Computed values

Mg3CdS4 in P-43m by r2SCAN meta-GGA (remark: signs depend on the cell's orientation) → d14 coefficient for second-harmonic generation 3.63 pm/V
α-Bi2O2(SeO3) in Aem2 by r2SCAN meta-GGA (remark: signs depend on the cell's orientation) → d32 coefficient for second-harmonic generation 1.66 pm/V, d31 coefficient for second-harmonic generation -0.99 pm/V, d33 coefficient for second-harmonic generation 0.87 pm/V